Simulation summary

* unsupported (01-11) film of hexagonal (P-3m1) La2O3, 6 cation layers thick, (2×1) cell, 1 × (O replaced by 2 Cl) on each face per 55 Å² cell, indexed on a 3.9 × 3.9 × 6.1 Å cell: r2SCAN+rVV10 (remark: not checked against measurements) surface stress along the cell's 7.86 Å edge (positive if tensile) 1.25 N/m, surface stress perpendicular to the cell's 7.86 Å edge (positive if tensile) 0.07 N/m, magnitude of the shear surface stress along the cell's 7.86 Å edge 0.20 N/m